Q: What does r²SCAN+rVV10 give for the etch step (*O)3Si(OCH3) + HF(g) + H2O(g) → (*O)2SiF(OCH3) + *OH + H2O(g) (HF breaking the Si-O back bond, with H2O as the proton's relay) on α-SiO₂ (cristobalite) (101) functionalized with 4.9 OCH₃ groups per nm² (in-plane cell area of 1.63 nm²)?
A: The energy of the highest occupied state of the initial slab, referenced to vacuum is -6.72 eV, the E_LUMO − E_vac of the slab before reaction is -0.48 eV and the change in surface-normal dipole per cell at the TS vs. the pre-reaction surface (outward positive) is 0.15 e Å.